{"compound": "Mn₃Na₂Cl₈", "space_group": "R3̄m", "system": "parallel spin configuration", "method": "HSE06", "largest local magnetic moment (spin contribution) [μB]": 4.567}
{"compound": "Ag2MnSeO6", "space_group": "R3", "method": "PBEsol", "largest local magnetic moment (spin contribution) [μB]": 2.595}